Computed values

| crystal | space group | case | functional | energy of cleavage [J m⁻²] |
|---|---|---|---|---|
| ScSb5Se3Te6 | Cm | isolated sheet, layer count 1 | HSE06+D3 | 0.25 |